DFT results

Compound & Space group & Case & Functional & Remark & Result \\
\hline
isolated system of one neutral nitrogen atom and one neutral calcium atom & - & lowest-energy electronic solution found, vs. two non-interacting atoms & scalar-relativistic r2SCAN & not checked against measurements & pair interaction energy at an interatomic distance of 0.35 Å 920.9 eV; pair interaction energy at an interatomic distance of 0.4 Å 667.7 eV; pair interaction energy at an interatomic distance of 0.45 Å 500.8 eV; pair interaction energy at an interatomic distance of 0.6 Å 219.6 eV; pair interaction energy at an interatomic distance of 0.7 Å 122.9 eV; pair interaction energy at an interatomic distance of 0.8 Å 68.89 eV \\
amorphous InGaZnO$_{4}$ & - & O atom (bonded to 1 In and 2 Ga; 3.21 Å from the defect) at interstitial H (charge -1; as a hydroxyl; nearest metals Zn at 2.2 Å, Zn at 2.4 Å, In at 2.8 Å, Ga at 2.9 Å and Zn at 3.1 Å) & r²SCAN & such values missed their lab check; a learned potential made the glass; metals trap two of the electrons, and in HSE06 such forms are almost never as stable as charge +1; includes a lasting rearrangement of the glass & ¹⁷O quadrupole coupling C_Q (eQV_zz/h) 6.14 MHz; EFG asymmetry parameter η 0.27 \\
reaction Ru(Me-amd)2(CO)* → Ru(Me-amd)2* + CO* on Ru(10-11) & - & Me-amd: N,N'-dimethylacetamidinate & harmonic transition-state theory on r2SCAN+rVV10//rev-vdW-DF2 & the same calculation in rev-vdW-DF2 missed its lab check on barriers & log₁₀ of the forward rate constant k$_{f}$ (s⁻¹) at 200 °C 10.6; log₁₀ of the forward rate constant k$_{f}$ (s⁻¹) at 300 °C 11.1; log₁₀ of the forward rate constant k$_{f}$ (s⁻¹) at 400 °C 11.4; log10 of the backward rate constant in site⁻¹ s⁻¹ at 300 °C and unit coverages 6.1 \\
wurtzite cadmium(II) selenide & - & $\mathrm{Hf_{Cd}}$, using elemental reference phases for the atomic chemical potentials & rev-vdW-DF2 with HSE06 band edges & not checked against measurements & defect formation energy with E$_{F}$ halfway between the VBM and CBM -1.25 eV; thermodynamically stable charge state at E$_{F}$ = E$_{VBM}$ + E$_{g}$/2 2 e \\
bare a-Al$_{2}$O$_{3}$ slab & - & reaction AlCl3* + pyridine(g) → AlCl3(py)* (py = pyridine) at a top Al atom (originally bonded to 3 O), surface area of 1.11 nm² per cell & r2SCAN+rVV10 & not checked against measurements; a state may be metastable; one patch of a glass that a learned potential made & reaction energy of the ligand's uptake -1.28 eV \\
amorphous HfO2 with 6.7 OH per nm² & - & HfI4 adsorbed on a full inhibitor layer of trimethoxy(propyl)silane (bound by Si(nPr)(OMe)3 + H* → SiC5H13O2* + CH4O; 2.5 per nm²), 1.19 nm² cell & rev-vdW-DF2//r2SCAN+rVV10 & not checked against measurements; one patch of a glass that a learned potential made & molecular adsorption energy, E(surface + molecule) − E(surface) − E(molecule) -0.48 eV \\
Ca-doped polar orthorhombic HfO$_{2}$ (Pca2₁) with Ca on 3.12% of cation sites and charge-compensating vacancies on 1.56% of O sites & - & (111) film, 0% biaxial strain, one Hf$_{31}$CaO$_{63}$ SQS, lowest-barrier unconstrained switching path found, 32 f.u. & HSE06 on r2SCAN+rVV10 geometries & - & computed VBM–CBM gap (at the transition state) 5.51 eV \\
a-SiO$_{2}$ functionalized with OH at 4.1 groups/nm² & - & W atom (in C8H18N2W; bonded to 2 N, and to 2 O of the surface) of the adsorbed product of the step O-H* + O-W(NtBu)2(NMe2)* → (O)2W(NtBu)2* + HNMe2 (earlier: W(NtBu)2(NMe2)2 binds at O-H and loses NMe2 as HNMe2), θ = 0.69 nm⁻² & r2SCAN on r2SCAN+rVV10 geometries & one small patch, and a learned potential made the glass; the surface is metastable, as it has a lower form; the product may have lower forms & Q$_{Bader}$ of W (ground state) 2.53 e; Bader charge of W with the core hole (hole charge included) 2.33 e; adsorbate's uptake of Bader electrons in response to core ionisation (overstates the charge transfer) 0.33 \\
(100)-oriented TiN with 11.2 × 10¹⁴ chlorine atoms/cm² added to its bare surface & - & recoil ejection of Cl from the surface, chlorine at the very top of the slab, attached through 1 Cl–Ti bond, recoiling perpendicularly outward, 0 K, 0.71 nm² cell & r²SCAN & - & Cl–Ti distance (bond to the surface, before recoil) 2.28 Å; pre-kick Bader charge of the kicked Cl -0.55 e; average Bader charge on the bonded Ti neighbours prior to recoil 1.92 e \\
graphene with an adsorbed Ru_3 cluster & - & not reacted with the substrate & PBEsol & the same calculation in r2SCAN+rVV10 missed its lab check; the flat form isn't level & energy of the heaped or upright form less the flat-lying form -0.29 eV \\
Al cluster with 6 atoms on Ag(111) & - & putative global minimum, unreacted with the surface & RPBE & the same calculation in r2SCAN+rVV10 missed its lab check & energy released per atom when isolated adatoms aggregate into the cluster (positive if exothermic) 0.76 eV; adatom detachment energy (one atom, final state an isolated adatom) 1.09 eV; formation energy per atom with respect to bulk metal 0.37 eV; cluster binding energy per atom with respect to atoms in vacuum (> 0 if bound) 2.79 eV; fragmentation energy into adsorbed clusters of 4 and 2 atoms 1.50 eV; fragmentation energy into adsorbed clusters of 3 and 3 atoms 1.67 eV \\
V_In–H complex near the a-Al$_{2}$O$_{3}$/a-In$_{3}$GaZn$_{2}$O$_{8}$ interface & - & 2.3 angstroms inside the In$_{3}$GaZn$_{2}$O$_{8}$ (amorphous) from interface 1 & r²SCAN & one site in one model; one charge is only metastable; the glass itself may hold the carrier; the passivant doesn't stay bonded at the defect; the defect moves or rebonds away from this site; includes a wider rearrangement of the stack; its depth differs with its charge; the same calculation in HSE06 missed its lab check & thermodynamic transition level ε(+3/+2) relative to the valence band maximum of amorphous In$_{3}$GaZn$_{2}$O$_{8}$ -0.45 eV \\
the gas-phase reaction Ti(SMe)4 → Ti(SMe)3 + SMe & - & - & ωB97M-V//PBE0-D3(BJ) in PySCF & not checked against measurements; unsure, as CCSD(T) disagrees & bond dissociation enthalpy (BDE) at 298 K 260.2 kJ mol⁻¹ \\
amorphous In-Ga-Zn oxide (In:Ga:Zn = 1:4:1) & - & Zn atom (neighbours O at 1.89, 1.92 and 2.11 Å; nearest metal Ga at 3.00 Å; 2.21 Å from the defect) at an O vacancy holding one H (charge 0; as H on metal; the missing O was bonded to 2 Ga and 1 Zn; nearest metals Ga at 1.7 Å, Ga at 2.0 Å, Zn at 2.2 Å, Ga at 3.3 Å and Ga at 3.3 Å) & HSE06 on r2SCAN geometries & a learned potential made the glass; it may ionize in a larger cell; this form is never the stable one in HSE06 & local s spin magnetization inside the PAW sphere 0.018 electrons; p-projected spin density integrated over the atomic PAW sphere 0.017 electrons; spin-up minus spin-down d occupation in the atom's PAW sphere 0.012 electrons \\
ferroelectric LiNbO3 & R3c & F on O's site, with the pure elements as reservoirs & r2SCAN with HSE06 band edges & not checked against measurements & defect formation energy with E$_{F}$ halfway between the VBM and CBM -1.83 eV; thermodynamically stable charge state at E$_{F}$ = E$_{VBM}$ + E$_{g}$/2 1 e \\
monoclinic (P21/c) ZrO2 with La on 6.25% of the cation sites and compensating vacancies on 1.56% of the O sites & - & clamped to the polar phase's (001) plane at +3% biaxial strain, in its own lowest orientation, one quasi-random Zr30La2O63 cell & r2SCAN+rVV10 & - & average effective coordination number of La 6.1; mean La bond length 2.365 Å; average effective coordination number of Zr 6.5; mean Zr bond length 2.144 Å; average effective coordination number of O 3.3; mean O bond length 2.153 Å \\
peroxide-type STH defect (q = +2) in a-InGaZnO (In/Ga/Zn = 1/3/6) & - & at most a few Å from an O site at E$_{VBM}$, starting coordination 4 × Zn (r = 1.95, 1.96, 2.04, 2.06 Å) & r²SCAN & a learned potential made the glass; not checked against measurements, and a related check on crystals missed; one site in one model; the holes would rather be in the valence band & (0/2+) CTL below the CBM 1.95 eV; (0/2+) CTL above the VBM -0.49 eV \\
the gas-phase dissociative electron attachment e⁻ + SiHMe → SiH + CH3⁻ & - & - & ωB97M-V//ωB97X-D3(BJ) & not checked against measurements & 0 K thermochemical threshold energy 3.14 eV \\
reaction Ni(C$_{2}$H$_{4}$)(CO)$_{3}$(g) + e⁻ → Ni(CO)$_{3}$⁻(g) + C$_{2}$H$_{4}$⁺(g) + e⁻ & - & - & ωB97M-V//ωB97X-D3(BJ) & not checked against measurements & 0 K thermochemical threshold energy 9.98 eV \\
surface dissociation step CH$_{3}$CNCH$_{2}$* + * → CH$_{2}$CNCH$_{2}$* + H* on Ni/Si-terminated NiSi(111) & - & - & RPBE//rev-vdW-DF2 & - & E$_{a}$ from the adsorbed reactant 1.20 eV \\
wurtzite Al$_{0.75}$Sc$_{0.25}$N:Si with 6.25% cation-site substitution and 2.08% of cation sites vacant for charge compensation & - & (0001) film, +2% biaxial strain, one Al$_{32}$Sc$_{12}$Si$_{3}$N$_{48}$ SQS & r2SCAN+rVV10 & - & average Born effective charge of Al perpendicular to the c axis 2.63 e; average cc component of the Born effective charge tensor of Al 2.77 e; average Born effective charge of Sc perpendicular to the c axis 2.98 e; average cc component of the Born effective charge tensor of Sc 3.36 e; average Born effective charge of Si perpendicular to the c axis 3.22 e; average cc component of the Born effective charge tensor of Si 3.40 e \\
Si dangling bond (backed by two Si and one O) with added CH3 near the interface of HfO2/SiO2 on Si(001) & - & 0.6 Å beneath the top (001) surface of Si in contact with SiO$_{2}$, interface 1 & r²SCAN & one site in one model; shallow levels aren't counted; a lower structure may be missing & single stable charge state over the full range of E$_{F}$ in the Si gap 0.00 e \\
gas-phase dissociative ionization e⁻ + α-terpinene → C10H15⁺ (SMILES C[C](C)C1=CC=C(C)CC1) + H + 2 e⁻ & - & parent molecule: 1-isopropyl-4-methyl-1,3-cyclohexadiene & CCSD(T)//ωB97X-D3(BJ) & - & 0 K thermochemical threshold energy 9.55 eV \\
MoO(NH$_{2}$)* dissociation to MoO* + NH$_{2}$* on β-Mo$_{2}$N(001) (Mo/N termination) & - & - & harmonic transition-state theory on optB88-vdW//rev-vdW-DF2 & the same calculation in rev-vdW-DF2 missed its lab check on barriers & log₁₀ of the forward rate constant k$_{f}$ (s⁻¹) at 200 °C -0.6; log₁₀ of the forward rate constant k$_{f}$ (s⁻¹) at 300 °C 1.8; log₁₀ of the forward rate constant k$_{f}$ (s⁻¹) at 400 °C 3.5; log10 of the backward rate constant in site⁻¹ s⁻¹ at 300 °C and unit coverages 11.6 \\
periclase (magnesium monoxide) & - & $\mathrm{Sn_{Mg}}$, lowest-energy configuration for each charge state & DD-r2SCAN & not checked against measurements & one third of the trace of the isotropic elastic dipole tensor, Tr(P)/3, in the +2 charge state with the Fermi energy at the valence-band edge (positive if the defect expands the lattice) 8.9 eV \\
reaction Rh(acac)* + O* → Rh* + CH3C(O)2CHC(CH3)O* on Rh(111) & - & acac: acetylacetonate & r2SCAN+rVV10//rev-vdW-DF2 & this method puts whole depositions too far uphill; the slab's lower magnetic state isn't used & reaction energy for separately adsorbed reactants and products 1.06 eV \\
polar orthorhombic (Pca21) ZrO2 with Ti on 6.25% of the cation sites & - & (001) film at 0% biaxial strain, one quasi-random Zr30Ti2O64 cell, uniform polarization reversal with the polar and spacer layers swapping roles & LDA & not checked against measurements & energy barrier for polarization reversal 39.4 meV per formula unit; energy of the switched state referenced to the as-built state, dopants staying on the same sites 0.0 meV per formula unit; ferroelectric polarization P$_{s}$ along c, half of the total reversal 2P_s 56.7 μC/cm2 \\
aqueous cleavage of the Si-N bond of SiF3-NHSiH3 (a cluster model of silicon nitride) by water (helped by NH4⁺) & - & 3 extra explicit H2O, [etchant] = 1 M, associative pathway & ωB97M-V/SMD//B3LYP-D4 & this method missed its lab check & electronic energy ΔE of the prereaction complex referenced to the free reactants -28.2 kJ mol⁻¹; E$_{el}$(TS1, Si-O formation) − E$_{el}$(separated reactants) -28.5 kJ mol⁻¹; E$_{el}$(INT1, adduct) − E$_{el}$(separated reactants) -50.4 kJ mol⁻¹; TS2 electronic energy (H transfer, vs. free reactants) -41.6 kJ mol⁻¹; electronic energy change on forming the second intermediate (an adduct) from the isolated reactants -50.7 kJ mol⁻¹; electronic energy of the hydrogen-transfer transition state (TS3) referenced to the infinitely separated reactants -43.7 kJ mol⁻¹ \\
interstitial O in amorphous In-Zn oxide (In:Zn = 1:2) & - & at a site where it rests at charge 0 as a peroxide ion, with O bonded to Zn at 2.05 Å, Zn at 2.05 Å, Zn at 2.09 Å, and O bonded to Zn at 2.04 Å, In at 2.19 Å & DD-PBE0 & a learned potential made the glass; not checked against measurements, and a related check on crystals missed; one site in one model & (2-/0) CTL below the CBM 0.92 eV; (2-/0) CTL above the VBM 1.78 eV \\
amorphous In-Ga oxide (In:Ga = 1:1) & - & O atom (bonded to 1 In and 2 Ga; 3.40 Å from the defect) at interstitial H (charge +1; as a hydroxyl; nearest metals In at 2.7 Å, Ga at 2.7 Å, In at 2.7 Å, Ga at 2.8 Å and In at 2.9 Å) & r²SCAN & not checked against measurements; a learned potential made the glass; includes a lasting rearrangement of the glass; without the cell's charged background, about 0.2 eV higher per unit of positive charge; with the core hole its sign may differ & O 1s binding energy shift without final-state effects, relative to the O average in the defect-free film 0.32 eV; defect-induced initial-state shift in the O 1s binding energy of the same atom 0.12 eV \\
F-terminated β-Ga$_{2}$O$_{3}$(010) (11.6 F/nm²) & - & reaction Ga(THF)* + 3 F* → Ga vacancy + GaF3(THF)(g) at a top Ga atom (originally bonded to 3 F and 2 O), surface area of 1.37 nm² per cell & r2SCAN+rVV10 & not checked against measurements; the surface is metastable, as it has a lower form & E$_{des}$ of the etch product 5.32 eV \\
the reaction TiCl4(g) + 7/3 Al(CH3)3(g) + 7/2 H2(g) → TiAl(s) + 4/3 AlCl3(g) + 7 CH4(g) & - & - & ωB97M(2) with measured sublimation enthalpies and rev-vdW-DF2's formation energy of the solid & the same calculation in ωB97M-V missed its lab check & reaction enthalpy at 298 K -4.90 eV \\